Simulation summary

Q: What does PW91 give for monoclinic ordered MgBr0.5Cl1.5 (Cm) (remark: doubtful: it includes the strain energy of another functional's geometry)?
A: The formation energy referenced to the P-3m1 phases of MgBr2 and MgCl2 is 4.238 meV atom⁻¹.